triclinic InPS2Se2 (P1), Sn(In) center, substituted fraction x = 1/6 / DFT-HSE06 (remark: doubtful: it includes the strain energy of another functional's geometry) / ΔE_sub: 1.60 eV
tetragonal Ta2WMn(110) surface (P4/mmm), thickness t = 8.8 Å / DFT-r2SCAN (remark: doubtful: a missing or small moment may come from starting with too little spin, or none) / D(E) averaged from about 0.2 eV below to about 0.2 eV above EF: 0.807 states/eV per atom
Ru2B3 (P63/mmc), Fe substituting for Ru, 1 in 16 / DFT-HSE06 / ΔE_sub: 2.08 eV
tetragonal Ti2Co2Pd(100) surface (P4/mbm), thickness t = 10.1 Å / DFT-r2SCAN / surface formation energy: 2.29 J/m²
Nb6Mo5Al (C2/m), neutral Nb vacancy (next to 1 Al, 7 Mo and 6 Nb), 24-atom cell / DFT-r2SCAN / D(E) averaged from about 0.4 eV below to about 0.4 eV above EF: 0.749 states/eV per atom
Cd5S4Se (Cm), neutral Cd vacancy (site 5 of 5), 30-atom cell, from the pure elements / DFT-r2SCAN / ΔEf: 3.86 eV
monoclinic Ga8N7P (Cm), V(Ga) (q = 0) center (site 3 of 6), 32-atom host supercell, chemical potentials taken from the elemental phases / r²SCAN+D3(BJ) / ΔEf: 4.07 eV
α-B (R-3m), Pt substituting for B (7-fold site), 1 in 48 / DFT-HSE06 / calculated largest energy gap near the Fermi level: 0.976 eV / calculated gap between the highest occupied and lowest unoccupied levels: 0.000 eV; vs measured: undoped B (β-B, R-3m): band gap = 1.5 eV